DFT results

PBEsol gives Cr₈Ta₃Hf (P4̄m2, no. 115) a N(E) within ~0.4 eV of EF of 0.902 states/eV per atom, a Voigt–Reuss–Hill shear modulus of 88.42 GPa, an aggregate Young's modulus Y (VRH) of 237.0 GPa, a c11 of 367.7 GPa, a c12 of 180.5 GPa and a c13 of 193.7 GPa.
r²SCAN predicts that Al₆Pt₄RhRu (I4/mmm, no. 139) has a N(E) within ~0.4 eV of EF of 0.261 states/eV per atom and a highest Gamma-point phonon wavenumber of the calculated cell of 374.2 cm^-1.
r2SCAN+rVV10 predicts that Au₅Cr (Cmmm, no. 65) has a N(E) within ~0.4 eV of EF of 0.315 states/eV per atom and a highest spin moment of any atom of 3.949 μB.
r²SCAN gives VTi₃C₂ (R3̄m, no. 166) a N(E) within ~0.4 eV of EF of 0.664 states/eV per atom.
PBEsol gives RhCo₇Ta₄ (P1̄, no. 2) a N(E) within ~0.4 eV of EF of 0.862 states/eV per atom, a Voigt–Reuss–Hill shear modulus of 102.9 GPa, an aggregate Young's modulus Y (VRH) of 272.6 GPa, a highest Gamma-point phonon wavenumber of the calculated cell of 264.3 cm^-1, a ΔE_mix vs. C2/m TaRh₂ and C2/m TaCo₂ of 14.52 meV per atom and a polycrystalline Poisson's ratio ν (Hill average) of 0.325.
GAM gives Zn₄AuCuLa₂Ge₂ (Amm2, no. 38) a N(E) within ~0.4 eV of EF of 0.469 states/eV per atom and a ΔE_mix vs. I4mm LaAuZn₂Ge and I4mm LaCuZn₂Ge of 5.829 meV per atom.
r2SCAN+SOC gives Ca2RuRhN2 (Pmmm) a N(E) within ~0.4 eV of EF of 0.462 states/eV per atom.
vdW-DF3-opt1 gives HfZr2B2 (C2/m) a N(E) within ~0.4 eV of EF of 0.654 states/eV per atom.